DFT results

At the B2GP-PLYP-D3(BJ)//ωB97X-D3(BJ) level, the gas-phase dissociation SbI → Sb + I (remark: not checked against measurements) shows a bond strength (BDE, 0 K) of 2.09 eV.
According to RPBE//rev-vdW-DF2, the elementary step MoBr₂* + H* → MoBr* + HBr* on Mo(111) (remark: probably too high; no saddle, and the path may rise further) has a barrier along the proposed path, relative to the separately adsorbed reactants of 2.47 eV.